beta-diniobium nitride, neutral missing niobium atom, nitrogen-rich, 27 atoms/cell by LDA (remark: doubtful: it includes the strain energy of another functional's geometry) → defect formation energy 1.41 eV